Computed values

Within r2SCAN shifted to the HSE06 gap, ordered Ba1.5Sr0.5BeO3 [P-3m1] is found to have a threshold energy for direct absorption of 1 per micrometer of 4.34 eV, a computed excess of the optical onset over the energy gap of 0.67 eV, a threshold energy for direct absorption of 10 per micrometer of 5.50 eV, a direct optical absorption coefficient α at λ = 589 nm of 0.00 per μm and an ideal solar cell efficiency for a 0.5 μm thick absorber with direct absorption only of 0.0 %.